DFT results

gas-phase dissociative electron attachment e⁻ + TaF5(NCMe) → TaF5⁻ + MeCN, NCMe: acetonitrile by r²SCAN-D4//ωB97X-D3(BJ) (remark: not checked against measurements) => thermochemical threshold energy at 0 K -0.07 eV
the gas-phase dissociative ionization e⁻ + SnF4 → SnF3⁺ + F + 2 e⁻ by ωB97M-V//ωB97X-D3(BJ) (remark: not checked against measurements) => thermochemical threshold energy at 0 K 14.65 eV